Computed values

We ran r2SCAN+SOC on La₅Sn₂O₁₂ (C2/m) and found that its density of electronic states g(E) within roughly 0.4 eV on either side of the Fermi level is 0.846 states/eV per atom.
When lead replacing gallium (Pb_Ga) in La₂Ag₃GaAl₄ (P4̄m2) (site fraction 1/4) is calculated with LDA, the density of electronic states g(E) within roughly 0.4 eV on either side of the Fermi level is 0.454 states/eV per atom.
When a neutral niobium vacancy defect (Vac_Nb) (site 3 of 4) in Nb₇Mo (P4/mmm) (32-site supercell) is calculated with PBEsol, the density of electronic states g(E) within roughly 0.4 eV on either side of the Fermi level is 1.183 states/eV per atom.
We ran optB86b-vdW on VFe₄Al₃ (P4/mmm) and found that its density of electronic states g(E) within roughly 0.4 eV on either side of the Fermi level is 0.824 states/eV per atom and its maximum local spin moment is 0.673 μB.
We ran r2SCAN+rVV10+SOC on Ta₂W₃Mo₂ (C2/m) and found that its density of electronic states g(E) within roughly 0.4 eV on either side of the Fermi level is 0.508 states/eV per atom.
When tin replacing indium (Sn_In) (site 2 of 3) in PtIn₅ (Fmmm) (site fraction 1/20) is calculated with BLYP, the density of electronic states g(E) within roughly 0.4 eV on either side of the Fermi level is 0.294 states/eV per atom.
When SrRh₂Zn₂ (I4/mmm) is calculated with r2SCAN, the density of electronic states g(E) within roughly 0.4 eV on either side of the Fermi level is 0.526 states/eV per atom.
We ran optPBE-vdW on indium replacing aluminum (In_Al) (11-fold site) in Ba₇Al₁₃ (P3̄m1) (site fraction 1/26) and found that its density of electronic states g(E) within roughly 0.4 eV on either side of the Fermi level is 0.490 states/eV per atom.
We ran r2SCAN+SOC on Y₃Fe₄Si₄ (I4̄2m) and found that its density of electronic states g(E) within roughly 0.4 eV on either side of the Fermi level is 0.817 states/eV per atom.
When neutral antisite gold on the gallium sublattice (Au_Ga) (site 1 of 3) in Ni₄AuGa₃ (P4/mmm) (32-site supercell) is calculated with r2SCAN, the density of electronic states g(E) within roughly 0.4 eV on either side of the Fermi level is 0.470 states/eV per atom.
When TiNbSi (Ima2) is calculated with LDA, the density of electronic states g(E) within roughly 0.4 eV on either side of the Fermi level is 0.666 states/eV per atom.
When tungsten replacing vanadium (W_V) (site 1 of 7) in V₁₅Mn (Cmmm) (site fraction 1/30) is calculated with r2SCAN-L, the density of electronic states g(E) within roughly 0.4 eV on either side of the Fermi level is 1.471 states/eV per atom.
When a neutral hafnium vacancy defect (Vac_Hf) in HfZr₅N₃ (Cmmm) (36-site supercell) is calculated with r2SCAN+SOC, the density of electronic states g(E) within roughly 0.4 eV on either side of the Fermi level is 0.533 states/eV per atom.
When L12 PtNi3 (Pm-3m) is calculated with LDA, the density of electronic states g(E) within roughly 0.4 eV on either side of the Fermi level is 1.587 states/eV per atom, the spin polarisation of the electronic states near the Fermi level is -49.16 % and the maximum local spin moment is 0.677 μB.
We ran PBEsol on Si substituting for Al in ZrIn2Al (I4/mmm) (1 in 9) and found that its density of electronic states g(E) within roughly 0.4 eV on either side of the Fermi level is 0.309 states/eV per atom.
We ran LDA on Au₅Ag₆Cu (Immm) and found that its density of electronic states g(E) within roughly 0.4 eV on either side of the Fermi level is 0.268 states/eV per atom.